Calculated properties

the Cr-Fe-Co-Al compound CrFeCo$_{4}$Al$_{2}$ [R$\bar{3}$m, No. 166] was studied in DFT-r2SCAN, where its density of states within about 0.4 eV of the Fermi energy equals 0.608 states/eV per atom, its spin polarisation near the Fermi level equals 43.53 % and its max. atomic spin moment m$_{s}$ equals 2.862 μ_B. The (10$\bar{1}$0) surface of La-Pt-Ni-In compound La$_{3}$Pt$_{2}$NiIn$_{3}$ [P$\bar{6}$2m, No. 189] (19.7 Å film) was studied in OFR2 (remark: doubtful: it includes the strain energy of another functional's geometry), where its specific surface energy equals 1.21 J/m^2. Within HISS+SOC, a neutral In-on-Ga antisite (InGa) (site 4 of 4) in indium gallium aluminum antimonide In$_{3}$Ga$_{4}$AlSb$_{8}$ [Pm, No. 6] (32-atom cell) is found to have a calculated largest energy gap near the Fermi level of 0.442 eV and a calculated highest occupied to lowest unoccupied eigenvalue gap of 0.442 eV. A neutral missing Se atom (VSe) in magnesium zinc selenide MgZn$_{3}$Se$_{4}$ [P$\bar{4}$3m, No. 215] (32-atom cell) was studied in DFT-PBEsol, where its calculated largest energy gap near the Fermi level equals 1.897 eV and its calculated highest occupied to lowest unoccupied eigenvalue gap equals 1.897 eV. La at the Sr position (LaSr) (site 1 of 2) in Sr-Cu compound Sr$_{2}$Cu [Pnma, No. 62] (1 in 16) was studied in OFR2, where its density of states within about 0.4 eV of the Fermi energy equals 0.931 states/eV per atom. Within r2SCAN+D3(BJ)-ATM, the (100) surface of Cs$_{2}$IrClBr$_{5}$ [I4mm, No. 107] (14.7 Å film) is found to have a max. atomic spin moment m$_{s}$ of 0.641 μ_B. the Ir-Pt compound Ir$_{3}$Pt [P4/mmm, No. 123] was studied in DFT-HSE06, where its calculated band gap equals 0.00 eV. Within optB88-vdW, the (11$\bar{2}$0) surface of tantalum tungsten molybdenum phosphide TaWMo$_{2}$P$_{4}$ [P3m1, No. 156] (8.1 Å film) is found to have a density of states within about 0.2 eV of the Fermi energy of 0.825 states/eV per atom. Within DFT (LDA), a neutral O interstitial defect ($\mathrm{O_{i}}$) in Hf-Fe-Pt compound Hf$_{4}$FePt [P4/mcc, No. 124] (24-atom cell, from the pure elements) (remark: doubtful: it includes the strain energy of another functional's geometry) is found to have an E$_{f}$ of -5.39 eV. A neutral Ba vacancy in Ba4Sb3 [I-43d] (28-atom cell, Ba-rich) was studied in DFT-r2SCAN, where its E$_{f}$ equals 4.01 eV. Within r2SCAN+D3(BJ), Bi at the Te position (BiTe) (site 1 of 3) in In$_{8}$Te$_{3}$Se$_{4}$S [Pm, No. 6] (1 in 6) (remark: doubtful: the k-mesh, or the interpolation on it, may be too coarse) is found to have an avg. dopant–NN distance (3 neighbors) of 2.901 Å. BiSbSTe2 [Cm] was studied in rev-vdW-DF2, where its avg. interlayer spacing equals 9.810 Å. Within DFT-HSE06, Zn at the Cd position (ZnCd) (site 1 of 2) in magnesium cadmium telluride MgCd$_{3}$Te$_{4}$ [Amm2, No. 38] (1 in 12) is found to have a calculated largest energy gap near the Fermi level of 1.873 eV and a calculated highest occupied to lowest unoccupied eigenvalue gap of 1.873 eV. Pt at the Pd position (PtPd) in Hf-Pd-Ga compound Hf$_{4}$PdGa [P4/mcc, No. 124] (1 in 4) was studied in DFT-r2SCAN, where its energy of substitution equals -1.05 eV. Within PET-OMat-S (machine-learned potential), a neutral missing Ir atom (VIr) (5-fold site) in lanthanum iridium nickel phosphide La$_{2}$Ir$_{3}$NiP$_{4}$ [P$\bar{4}$m2, No. 115] (40-atom cell, from the pure elements) is found to have an E$_{f}$ of 1.95 eV. Within DFT-r2SCAN, the (100) surface of Pd$_{8}$SbSe$_{2}$ [C2/m, No. 12] (20.9 Å film) is found to have a work function φ of 4.76 eV. Within DFT-PBEsol, Ti8Ir2AgAu [I4/mmm] is found to have a heat of formation of -0.47 eV/atom. Within DFT (LDA), ScGeSb$_{3}$Te$_{7}$ [P3m1, No. 156] is found to have a calculated largest energy gap near the Fermi level of 0.376 eV and a calculated highest occupied to lowest unoccupied eigenvalue gap of 0.376 eV. The (100) surface of Au-Ag compound AuAg$_{8}$ [I4/mmm, No. 139] (4.3 Å film) was studied in GAM, where its work function φ equals 3.99 eV. Within AM05, the (110) surface of Co-Ni compound Co$_{2}$Ni [I4/mmm, No. 139] (8.6 Å film) is found to have a net magnetization of 1.35 Bohr magnetons per atom. Within r2SCAN+SOC, the (10$\bar{1}$0) surface of tantalum niobium phosphide Ta$_{2}$NbP$_{3}$ [R32, No. 155] (4.9 Å film) is found to have a density of states within about 0.2 eV of the Fermi energy of 0.681 states/eV per atom. The (001) surface of hafnium sulfide Hf$_{4}$S [P2/c, No. 13] (11.4 Å film) was studied in rMS-RPBEl (remark: doubtful: it includes the strain energy of another functional's geometry), where its specific surface energy equals 1.94 J/m^2. Within HISS, the (100) surface of BaAg$_{2}$GeS$_{4}$ [I222, No. 23] (10.0 Å film) (remark: doubtful: it includes the strain energy of another functional's geometry) is found to have a specific surface energy of 0.35 J/m^2. Within DFT-HSE06, Ga at the Cd position (GaCd) (site 3 of 8) in Cd$_{4}$SSe$_{3}$ [P3m1, No. 156] (1 in 24) (remark: doubtful: it includes the strain energy of another functional's geometry) is found to have an energy of substitution of 1.09 eV. Within rev-vdW-DF2, AlGa2S3 [Cm] is found to have a mixing energy relative to GaS and AlS in the C2/m structure of -11.27 meV per atom. Within PBEsol0, Ir at the Nb position (IrNb) in KNbO$_{3}$ (potassium metaniobate) [Pm, No. 6] (1 in 6) (remark: doubtful: the cell isn't fully relaxed) is found to have a calculated largest energy gap near the Fermi level of 1.221 eV, a calculated highest occupied to lowest unoccupied eigenvalue gap of 1.221 eV, a total spin magnetic moment of the cell of 2 μ_B and a max. atomic spin moment m$_{s}$ of 0.956 μ_B. Within PET-OMat-S (machine-learned potential), the V-Pd compound V$_{5}$Pd$_{7}$ [C2/m, No. 12] is found to have a Voigt–Reuss–Hill shear modulus of 74.08 GPa, an E$_{VRH}$ of 194.5 GPa, a Hill-averaged Poisson ratio of 0.313, a polycrystalline P-wave velocity of 5.315 km s⁻¹, a transverse wave speed c$_{T}$ in a polycrystalline solid of 2.774 km s⁻¹ and a Θ$_{D}$ (elastic) of 380.1 K. Within DFT-HSE06, a (110)-oriented film of V-Cr compound V$_{5}$Cr$_{3}$ (about 8 Å thick, with Fe for the outermost Cr) is found to have a calculated band gap of 0.00 eV. Within DFT-PBEsol, cubic strontium nickel molybdate is found to have a density of 5.930 g/cm^3, a mean NN distance of 2.089 Å, a lattice constant a of 7.814 Å and an avg. distance from Sr to its 12 NNs of 2.763 Å. B at the Si position (BSi) in zircon (ZrSiO$_{4}$) (1 in 8) was studied in r2SCAN+D3(BJ)-ATM, where its energy of substitution equals 4.27 eV. Within DFT-PBEsol, Li substituting for Au (site 1 of 4) in Au4CuInSn6 [R3] (1 in 8) is found to have a density of states within about 0.4 eV of the Fermi energy of 0.398 states/eV per atom. The (110) surface of Sc-Co-Cu-In compound ScCoCuIn [F$\bar{4}$3m, No. 216] (4.4 Å film) was studied in DFT-r2SCAN, where its net magnetization equals 0.02 Bohr magnetons per atom.